Simulation summary

| Formula | Space group | Theory | Result |
|---|---|---|---|
| Mg1 Os4 Ta3(314) slab | I4/mmm | DFT (r2SCAN) | surface energy 3.02 J/m² |
| spinel zinc indate | Fd-3m | hybrid DFT (HSE06) | calculated min. direct gap 2.97 eV; calculated band gap with SOC 2.95 eV |
| ordered Ta0.5Nb0.5O2 | C2/m | hybrid DFT (HSE06) | calculated min. direct gap 1.23 eV; calculated band gap with SOC 0.93 eV; density 6.94 g/cm3; signed distance to the hull of all other phases (positive above) 60 meV per atom |
| brownmillerite dicalcium aluminate | - | G0W0 from r²SCAN | calculated fundamental band gap from G₀W₀ 6.40 eV |